Simulation summary

According to r2SCAN + SOC, RbYF₄ (Cmcm, no. 63) has a valence-band spin splitting of 0.00 meV, a valence-band spin-splitting constant of 0.00 eV Å, a CB spin splitting of 0.00 meV and a spin-splitting strength α in the conduction band of 0.00 eV Å.
According to DFT (r2SCAN), Ca5Zn2 (C2/c) has a slope of ln(magnetic moment) vs. ln(volume) of -1.18 and a modulus of hydrostatic compression of 24.4 GPa.
At the DFT (r2SCAN) level, Sc₄Pt₂Cu (R3̄m, no. 166) shows a C_abs/V of a small sphere in water (400–700 nm) of 24 μm²/μm³ and a C_abs/V of a small sphere in water (700–1350 nm) of 7.2 μm²/μm³.
According to DFT (r2SCAN), La3Rh8Sn (R3m) has a mean La Bader volume of 19.2 Å³, a mean Rh Bader volume of 17.8 Å³ and a mean Sn Bader volume of 19.8 Å³.
At the DFT (r2SCAN) level, SrRh₂InGe (P4/nmm, no. 129) shows a worst-axis resistivity scaling figure of merit ρ_0 × λ of 20.7 ×10⁻¹⁶ Ω m².
According to r2SCAN shifted to the HSE06 gap, RbAuF₄ (rubidium tetrafluoroaurate(III)) (I4/mcm, no. 140) has a refractive index in the long-wavelength limit of 1.55, an electronic contribution to the dielectric constant of 2.40, an index of refraction n for 589 nm light of 1.57, a Δn (long-wavelength limit) of 0.081, a birefringence at 589 nm of 0.087 and an Abbe value of 49.
At the r2SCAN+rVV10 level, C₂H₁₄N₂Nd₂O₁₆S₄ (P2₁/c, no. 14) shows a N-site V_zz of 2.53 ×10²¹ V/m², a η_Q(N) of 0.19, a magnitude of C_Q(N) of 1.25 MHz, a maximum nitrogen nuclear quadrupole resonance (NQR) frequency of 0.997 MHz, a C-site V_zz of 3.66 ×10²¹ V/m² and a η_Q(C) of 0.36.
At the DFT (r2SCAN) level, KGdP₄O₁₂ (P2₁, no. 4) shows a computed electronic band gap of 5.04 eV.